Simulation summary

r2SCAN meta-GGA gives cubic Ag2FeO4 in Fd-3m a density ρ of 6.34 g/cm³, a ΔE vs. competing phases of 88 meV atom⁻¹ and an E_coh of 3.74 eV atom⁻¹.